Computed values

Compound  Space group  Case  Theory  DOS(EF) [states/eV per atom]
TlGaTeS  R3m  sheet, 1 layer  PBE+D3(BJ)  0.254